First-principles data

[r²SCAN] Rh (Fm-3m, no. 225), brittle cleavage along a (111) sheet of Cu solutes occupying Rh lattice sites, copper sheet concentration 4.0/nm², equivalent to 1 in every 4 primitive planar cells, neutral supercell, split at an interlayer distance of 2.19 Å (remark: r2SCAN probably overstates the clean faces' magnetism): rigid separation energy (rigidly separated, far apart) = 4.367 J/m²
[r²SCAN] Ir (Fm-3m, no. 225), brittle cleavage along a (111) sheet of Be solutes occupying Ir lattice sites, beryllium sheet concentration 3.91/nm², equivalent to 1 in every 4 primitive planar cells, neutral supercell, split at an interlayer distance of 2.22 Å: rigid separation energy (rigidly separated, far apart) = 5.287 J/m²